Simulation summary

amorphous InGaZnO4, O atom (bonded to 1 In, 1 Ga and 1 Zn; 3.08 Å from the defect) at an O vacancy (charge 0; the missing O was bonded to 1 In, 1 Ga and 1 Zn; nearest metals Ga at 1.7 Å, Zn at 1.8 Å, In at 2.4 Å, Zn at 3.2 Å and In at 3.4 Å); r2SCAN (remark: not checked against measurements; a learned potential made the glass; with the core hole its sign may differ); initial-state O 1s binding-energy shift (relative to its element's mean in the defect-free film): -0.43 eV; initial-state O 1s binding-energy shift (relative to the same atom without the defect): -0.01 eV